PBEsol run on FePtNi₆ in P4/mmm finished: mean density of states in a window of roughly ±0.2 eV centred on EF = 1.251 states/eV per atom, spin polarization near EF = -61.61 %, maximum site-projected spin moment = 2.809 μ_B